DFT-LDA gives tetragonal CdGeO2 (P4/nmm) (with the lattice vectors of CdSnO2) (remark: doubtful) a hole mass (harmonic mean over directions) of 1.148 m_e. DFT (PBE) predicts that monoclinic K2Pb2Se5 (C2/c) (remark: doubtful) has a hole mass (harmonic mean over directions) of 0.754 m_e. revPBE predicts that tetragonal PZT 50/50 (P4/mmm) has a hole mass (harmonic mean over directions) of 0.453 m_e. DFT (PBE) predicts that tetragonal Ba2ZrHfO6 (P4/mmm) (remark: doubtful) has a hole mass (harmonic mean over directions) of 1.219 m_e. TPSS predicts that monoclinic scandium aluminate (C2/c) (at a pressure of 12 GPa) has a hole mass (harmonic mean over directions) of 0.910 m_e. DFT (PBE) predicts that K5AgS3 (P-62m) (remark: doubtful) has a hole mass (harmonic mean over directions) of 4.133 m_e. SCAN predicts that orthorhombic SnGe2SiO8 (Cmmm) has a hole mass (harmonic mean over directions) of 1.420 m_e. GLLB-SC predicts that tetragonal BaTiO3 (P4mm) (+1% uniaxial strain along [100]) (remark: doubtful) has a hole mass (harmonic mean over directions) of 1.474 m_e. DFT-LDA gives tetragonal Hg2ClI (I4mm) a hole mass (harmonic mean over directions) of 0.529 m_e, a shear modulus (Hill average) of 8.48 GPa, a Young's modulus (Hill average) of 23.12 GPa, an elastic constant C11 of 26.41 GPa and an elastic constant C12 of 23.02 GPa. DFT-LDA gives orthorhombic Y2Sc5InN8 (C222) a hole mass (harmonic mean over directions) of 0.355 m_e. DFT (PBE) gives tetragonal Mg2Pb3Se5 (I4/mmm) (ε = +1.6% along [100], all other strain components zero) a hole mass (harmonic mean over directions) of 0.244 m_e, an energy relative to the unstrained cell of 1.672 meV/atom and a uniaxial stress, positive in tension of 1.254 GPa. DFT (PBE) predicts that rhombohedral BaYbPCl (R3m) (remark: doubtful) has a hole mass (harmonic mean over directions) of 0.755 m_e.